Computed values

Within optB88-vdW, ZnC4H4Se2S2 (C2) (remark: doubtful: it includes the strain energy of another functional's geometry) is found to have an E_mix (ref. ZnC4H4S4 and ZnC4H4Se4, both C2) of 2.055 meV per atom.